Simulation summary

When GaAs0.75Sb0.25 (alloy, F-43m) is measured, the band gap is 1.08 eV (film, 300 K, photoemission). Within DFT (r2SCAN), Ga4As3Sb (Cm) is found to have a theoretical band gap of 0.5 eV.

A 2D slab of C (carbon) (uniaxial strain ε_yy = -0.5%, y in-plane and ⊥ shortest lattice vector) was studied in rSCAN, where its softest optical mode frequency at q = 0 (negative if unstable) equals 897.9 1/cm.

Within revPBE, Fe2PtNi (Pmmm) (+4.5% biaxial strain in the (010) plane) is found to have a net magnetization of 1.7 μB/atom.

Zn4HfSiO8 (I-4) was studied in MACE-MPA-0 (machine-learned potential), where its mean atomic volume equals 13 Å3/atom.